C6Ta2W3Zr [No. 8], +1.6% uniaxial strain along [010] by PBE -> unit-cell edge length a 16.27 Å, b 3.196 Å, unit-cell parameter c 5.457 Å, ρ_calc 13.31 g/cc, avg. NN distance r_NN 2.174 Å, min. C–1NN distance 2.106 Å
C5Ge2Si5 [No. 8], at 1.5 GPa by PBE -> unit-cell edge length a 14.65 Å, b 3.265 Å, unit-cell parameter c 6.642 Å, ρ_calc 3.710 g/cc, avg. NN distance r_NN 1.885 Å, min. Ge–1NN distance 2.025 Å
TaWS2Se2 [P-6m2], -1.5% biaxial strain in the (0001) plane by r2SCAN+D3(BJ) -> unit-cell edge length a 3.262 Å, unit-cell parameter c 12.68 Å, ρ_calc 8.344 g/cc, avg. NN distance r_NN 2.488 Å, min. W–1NN distance 2.523 Å, maximum distance from W to its first-shell neighbors 2.523 Å
CNTiV [No. 160] by PBEsol -> unit-cell edge length a 2.945 Å, unit-cell parameter c 14.50 Å, ρ_calc 5.709 g/cc, avg. NN distance r_NN 2.071 Å, min. Ti–1NN distance 2.097 Å, maximum distance from Ti to its first-shell neighbors 2.110 Å